First-principles data

compound  space group  system  functional  result
rhombohedral VGe2As  R3m  two-dimensional (2D) nanosheet, layer number N = 1  rev-vdW-DF2  vacuum work function 4.62 eV
cubic perovskite CsCdF3  -  neutral cadmium vacancy, 35 atoms per supercell  PBE+D3(BJ)  total magnetization of the cell 2 μ_B; largest single-site spin moment (m_max) 0.126 μ_B
cubic CaMg3Se4  Pm-3m  -  DFT-r2SCAN  formation energy per atom -1.62 eV per atom
geversite (PtSb2)  -  (001)-oriented surface, 9.7 Å thin film  DFT-PBEsol  average nearest-neighbor distance ⟨d_NN⟩ 2.615 Å; film thickness (nucleus to nucleus) 7.893 Å; shortest interatomic distance 2.603 Å
rhombohedral MgCd2Zn3O6  R3  yttrium on the cadmium site (site 2 of 2), 1-in-4 replacement  DFT-PBEsol  calculated largest gap near E_F 0.642 eV; calculated E_gap (HOMO-LUMO) 0.000 eV
Y2C2IBr  -  two-dimensional (2D) nanosheet  DFT-PBE  vacuum work function 4.44 eV
trigonal SnGe3  P3m1  neutral hydrogen in an interstitial position, 32-atom cell, Ge-rich growth conditions  DFT-PBE  E_f 1.02 eV
trigonal Ag8OF3  P-3m1  -  SevenNet-l3i5 (machine-learned potential)  atomic volume 15.5 Å3/atom
wurtzite MgTe  P63mc  (10-10) surface, 11.9 Å film  HSE06@PBE  valence band maximum below the vacuum level 6.27 eV
orthorhombic CuSn4  Ccce  (110)-oriented surface, 11.1 Å thin film  DFT-PBE  density of electronic states g(E) within roughly 0.2 eV on either side of the Fermi level 0.462 states/eV per atom
cubic Li3As  Fm-3m  (110)-oriented surface, 19.5 Å thin film  HSE03  CBM depth below vacuum 2.61 eV
SnPt2S2TeSe3  -  two-dimensional (2D) nanosheet  MACE-MPA-0+D3(BJ) (machine-learned potential)  formation energy per atom -0.27 eV per atom